Computed values

Within r2SCAN+rVV10 with HSE06 band edges, the orthorhombic CaNb₂O₄ (100)/tetragonal BaTiO₃ (100) heterojunction is found to have a valence-band edge of CaNb₂O₄ above that of BaTiO₃ of 2.78 eV and a conduction-band edge of CaNb₂O₄ above that of BaTiO₃ of 1.59 eV.